Computed values

## Cu4BN2Cl [P4/mmm, #123]
SCAN results
volume: 12.1 Å³ per atom

## In2GaP2As [Imm2, #44]
PET-OMAD-S (machine-learned potential) results
volume: 24.5 Å³ per atom